{"compound": "(2×1) Si(001) with H termination everywhere else", "system": "band of the symmetric Si-H stretch of SiH3 bonded to Si (one mode per cell) at the reacting site after the step Si2H6(g) → Si2H5* + H* (at the two atoms of one dimer (bare Si and bare Si)), 2.4 nm² cell", "method": "rev-vdW-DF2", "remark": "the product may have lower forms", "mean bond length ⟨r⟩ of the stretching bonds [angstrom]": 1.497}
{"compound": "hydroxylated α-cristobalite SiO2(101) (single silanols, 4.9 OH/nm²)", "system": "band of the antisymmetric C-H stretch of CH3 bonded to C (the higher in wavenumber of 2 such; 2 modes per cell) at the reacting site after the step O-H* + Hf(MeCp)2Me(OMe) → O-Hf(MeCp)2(OMe)* + CH4, 1.6 nm² cell", "method": "r2SCAN+rVV10", "remark": "the product may have lower forms", "mean bond length ⟨r⟩ of the stretching bonds [angstrom]": 1.091, "interatomic force constant along the bond axis, from the Cartesian Hessian [eV/Å²]": 30.6}
{"compound": "pristine (0001) face of beta-Si3N4", "system": "band of the N-C stretch of CH2 bonded to C and N (mixed with the rock of CH3 bonded to N; rock of CH3 bonded to C; the 2nd highest in wavenumber of 3 such; 2 modes per cell) at the reacting site after the step Hf(NEtMe)4 → Hf(NEtMe)3* + NEtMe*, 1.5 nm² cell", "method": "DFT-PBEsol", "remark": "the product may have lower forms", "mean bond length ⟨r⟩ of the stretching bonds [angstrom]": 1.465}
{"compound": "AlN(10-10) passivated with one NH2 group on every outermost Al and one H atom on every outermost N", "system": "band of the antisymmetric Hf-N stretch of N bonded to two C and Hf (mixed with the rock of CH3 bonded to N; one mode per cell) at the reacting site after the step N-H* + Hf(NMe2)4 → N-Hf(NMe2)3* + HNMe2, 0.9 nm² cell", "method": "rev-vdW-DF2", "remark": "the product may have lower forms", "mean bond length ⟨r⟩ of the stretching bonds [angstrom]": 2.093}
{"compound": "Ge(100)-(2×1), with one H on each dimer atom", "system": "band of the C-H stretch of CH3 bonded to N (the higher in wavenumber of 2 such; 2 modes per cell) at the reacting site after the step Ge-H* + SiMe3(NMe2) → Ge-NMe2* + SiHMe3, 1.3 nm² cell", "method": "rev-vdW-DF2", "remark": "the product may have lower forms", "mean bond length ⟨r⟩ of the stretching bonds [angstrom]": 1.106}
{"compound": "Ru(0001) with no preadsorbed species", "system": "band of the antisymmetric C-H stretch of CH3 bonded to N (the lower in wavenumber of 2 such; 4 modes per cell) at the reacting site after the step Hf(NMe2)4 → Hf(NMe2)3* + NMe2*, 1.0 nm² cell", "method": "r2SCAN+rVV10", "remark": "the product may have lower forms", "mean bond length ⟨r⟩ of the stretching bonds [angstrom]": 1.103, "interatomic force constant along the bond axis, from the Cartesian Hessian [eV/Å²]": 26.9}
{"compound": "hydroxylated α-Al2O3(0001), with 15.3 bridging OH per nm²", "system": "band of the O-H stretch of weakly hydrogen-bonded OH bonded to two Al (one mode per cell) at the reacting site before the step O-HfCl3* + H2O → O-HfCl2(OH)* + HCl (earlier: HfCl4 binds at O-H and loses Cl as HCl), 1.4 nm² cell", "method": "rev-vdW-DF2", "mean bond length ⟨r⟩ of the stretching bonds [angstrom]": 0.975}